ZnO, neutral interstitial H, 36-atom supercell
functional: DFT-PBEsol
largest displacement of a host atom: 0.831 Å

ordered In$_{0.375}$Al$_{0.625}$P (Cm, No. 8), neutral In self-interstitial, 32-atom supercell
functional: DFT-PBEsol
largest displacement of a host atom: 0.282 Å

luzonite-type In$_{0.25}$Ga$_{0.75}$As, neutral As self-interstitial, 32-atom supercell
functional: DFT-r2SCAN
largest displacement of a host atom: 1.268 Å

HfZr$_2$N$_3$ (I4/mmm, No. 139), neutral interstitial H, 30-atom supercell
functional: DFT-PBEsol
largest displacement of a host atom: 0.105 Å

NbSi$_2$C$_3$ (I$\bar{4}$m2, No. 119), neutral interstitial Cu, 30-atom supercell
functional: DFT-r2SCAN
largest displacement of a host atom: 0.269 Å

hexagonal Sc3In (P63/mmc), neutral H interstitial, 24-atom cell
functional: DFT-PBE
largest displacement of a host atom: 0.010 Å

CoNi$_3$Si$_8$ (Cmmm, No. 65), neutral interstitial N, 24-atom supercell
functional: DFT-PBEsol
largest displacement of a host atom: 0.321 Å

MgO, neutral interstitial Li, 54-atom supercell
functional: r²SCAN+rVV10
largest displacement of a host atom: 0.226 Å